First-principles data

Q: What does BEEF-vdW on rev-vdW-DF2 geometries give for an ordered monolayer of the thiol C11H24OS (R-SH → RS* + ½ H2, R = 11-hydroxyundecyl) on bare Al(111) surface (remark: not checked against measurements; a thicker slab binds a little more weakly; a small difference, which magnifies errors)?
A: The reaction energy per additional molecule as coverage goes from 3.63 to 4.15 nm⁻² (negative if favourable) is -1.4 eV and the reaction energy per additional molecule as coverage goes from 4.15 to 4.84 nm⁻² (negative if favourable) is -0.3 eV.

Q: What does rev-vdW-DF2 give for an ordered monolayer of the thiol C7H8S (R-SH → RS* + H*, R = benzyl, H* on a surface anion) on bare monoclinic WO3(001) (remark: not checked against measurements; a small difference, which magnifies errors; at one density or more, protons moved, so the layer isn't quite the equation's product)?
A: The reaction energy per additional molecule as coverage goes from 1.84 to 3.69 nm⁻² (negative if favourable) is -1.5 eV.

Task: estimate the BEEF-vdW on rev-vdW-DF2 geometries result for an ordered monolayer of the phosphonic acid C11H23O3P (R-PO(OH)2 → RPO3H* + ½ H2, R = undec-10-enyl) on bare Rh(111) surface (remark: not checked against measurements; a small difference, which magnifies errors).
Answer: reaction energy per additional molecule as coverage goes from 3.22 to 4.02 nm⁻² (negative if favourable) -0.6 eV and reaction energy per additional molecule as coverage goes from 4.02 to 4.60 nm⁻² (negative if favourable) -2.3 eV

Task: estimate the optB88-vdW on rev-vdW-DF2 geometries result for an ordered monolayer of the phosphonic acid C11H26NO3P (R-PO(OH)2 → RPO3H* + H*, R = 11-aminoundecyl, H* on a surface anion) on clean wurtzite ZnO(10-10) slab (remark: not checked against measurements; a small difference, which magnifies errors; at one density or more, protons moved, so the layer isn't quite the equation's product).
Answer: reaction energy per additional molecule as coverage goes from 2.39 to 2.98 nm⁻² (negative if favourable) -4.7 eV

Q: What does rev-vdW-DF2 give for an ordered monolayer of the amine C18H39N (R-NH2 → RNH2*, R = octadecyl) on bare Ni(111) (remark: not checked against measurements; a small difference, which magnifies errors)?
A: The reaction energy per additional molecule as coverage goes from 3.85 to 4.81 nm⁻² (negative if favourable) is -2.2 eV and the reaction energy per additional molecule as coverage goes from 4.81 to 5.50 nm⁻² (negative if favourable) is -1.8 eV.

Task: estimate the rev-vdW-DF2 result for an ordered monolayer of the carboxylic acid C5H10O2 (R-COOH → RCOO* + H*, R = butyl, H* on a surface anion) on adsorbate-free rutile-type GeO2(110) (remark: not checked against measurements; sensitive to the slab's thickness; a small difference, which magnifies errors; at one density or more, protons moved, so the layer isn't quite the equation's product).
Answer: reaction energy per additional molecule as coverage goes from 3.74 to 4.20 nm⁻² (negative if favourable) -0.7 eV

Q: What does BEEF-vdW on rev-vdW-DF2 geometries give for an ordered monolayer of the phosphonic acid C12H11O3P (R-PO(OH)2 → RPO3H* + H*, R = biphenyl-4-yl, H* on a surface anion) on clean GaN(10-10) (remark: not checked against measurements; a small difference, which magnifies errors; at one density or more, protons moved, so the layer isn't quite the equation's product)?
A: The reaction energy per additional molecule as coverage goes from 2.43 to 3.04 nm⁻² (negative if favourable) is -6.1 eV and the reaction energy per additional molecule as coverage goes from 3.04 to 4.06 nm⁻² (negative if favourable) is -1.7 eV.

Q: What does optB88-vdW on rev-vdW-DF2 geometries give for an ordered monolayer of the carboxylic acid C8H8O2 (R-COOH → RCOO* + ½ H2, R = benzyl) on bare Cu(111) surface (remark: not checked against measurements; a small difference, which magnifies errors)?
A: The reaction energy per additional molecule as coverage goes from 3.64 to 4.55 nm⁻² (negative if favourable) is -1.6 eV and the reaction energy per additional molecule as coverage goes from 4.55 to 5.21 nm⁻² (negative if favourable) is 1.6 eV.